Calculated properties

We ran SevenNet-0 (machine-learned potential) on LaBiAl2O6 in Imm2 and found that its lowest optical-branch frequency at the BZ center (negative for an imaginary mode) is -43.63 1/cm.
We ran rigid-ion Morse (force field) on rhombohedral MgAl₂TiO₆ in R3 (-3.6% uniaxial strain along [0001], other dimensions held) and found that its lowest optical-branch frequency at the BZ center (negative for an imaginary mode) is 252.5 1/cm.